K2Ca2SbBi (space group P4mm), Te substituting for Bi (Te_Bi), 1 in 4 by DFT (r2SCAN) => unit-cell edge length a 5.323 Å, c-axis lattice parameter 8.428 Å, mean dopant-site bond length (CN = 9) 3.680 Å, relative variation of the volume per atom -0.379 %
Ba2Pt5Au5 (space group Pmmm) by MS-B86bl => electronic DOS in a window of about ±0.4 eV centered on the Fermi energy 0.478 states/eV per atom